DFT results

MoTe2, 2D sheet by HSE06@PBE => ionisation energy 5.0 eV
GeSiSn (Cm), (010) slab, 4.2 Å slab, dangling bonds saturated with H by HSEsol => ionisation energy 5.5 eV